First-principles data

r2SCAN with spin–orbit coupling gives Na2HfGe2O7 (space group P-1) a valence-band spin splitting Δ<sub>v</sub> of 0.00 meV, a linear-in-k valence-band spin-splitting parameter of 0.00 eV Å, a magnitude of the conduction-band spin splitting of 0.00 meV and a conduction-band spin-splitting constant α of 0.00 eV Å.

r2SCAN with spin–orbit coupling predicts that triclinic C<sub>6</sub>H<sub>9</sub>Cl<sub>3</sub>N<sub>2</sub>O<sub>5</sub>Sn (space group P-1, triclinic) has a valence-band spin splitting Δ<sub>v</sub> of 0.00 meV, a linear-in-k valence-band spin-splitting parameter of 0.00 eV Å, a magnitude of the conduction-band spin splitting of 0.00 meV and a conduction-band spin-splitting constant α of 0.00 eV Å.

r2SCAN with spin–orbit coupling gives tetragonal SrLa<sub>2</sub>Ta<sub>2</sub>N<sub>6</sub> (space group I4/mmm, tetragonal) a valence-band spin splitting Δ<sub>v</sub> of 0.00 meV, a linear-in-k valence-band spin-splitting parameter of 0.00 eV Å, a magnitude of the conduction-band spin splitting of 0.00 meV and a conduction-band spin-splitting constant α of 0.00 eV Å.

r2SCAN with spin–orbit coupling predicts that RbK2AlF6 (space group P2_1/c, No. 14) has a valence-band spin splitting Δ<sub>v</sub> of 0.00 meV, a linear-in-k valence-band spin-splitting parameter of 0.00 eV Å, a magnitude of the conduction-band spin splitting of 0.00 meV and a conduction-band spin-splitting constant α of 0.00 eV Å.

r2SCAN with spin–orbit coupling gives La2(C4O4)(SO4)2·4H2O (space group P21/c) a valence-band spin splitting Δ<sub>v</sub> of 0.00 meV, a linear-in-k valence-band spin-splitting parameter of 0.00 eV Å, a magnitude of the conduction-band spin splitting of 0.00 meV and a conduction-band spin-splitting constant α of 0.00 eV Å.

r2SCAN with spin–orbit coupling predicts that monoclinic C<sub>10</sub>H<sub>24</sub>Cl<sub>2</sub>GeP<sub>2</sub> (space group C2/c, monoclinic) has a valence-band spin splitting Δ<sub>v</sub> of 0.00 meV, a linear-in-k valence-band spin-splitting parameter of 0.00 eV Å, a magnitude of the conduction-band spin splitting of 0.00 meV and a conduction-band spin-splitting constant α of 0.00 eV Å.

r2SCAN with spin–orbit coupling predicts that TlLaTiO4 (space group P4/nmm) has a valence-band spin splitting Δ<sub>v</sub> of 0.00 meV, a linear-in-k valence-band spin-splitting parameter of 0.00 eV Å, a magnitude of the conduction-band spin splitting of 0.00 meV and a conduction-band spin-splitting constant α of 0.00 eV Å.

r2SCAN with spin–orbit coupling predicts that Ga2TeSeS (space group Cc, No. 9) has a valence-band spin splitting Δ<sub>v</sub> of 56 meV, a linear-in-k valence-band spin-splitting parameter of 0.52 eV Å, a magnitude of the conduction-band spin splitting of 0.00 meV and a conduction-band spin-splitting constant α of 0.16 eV Å.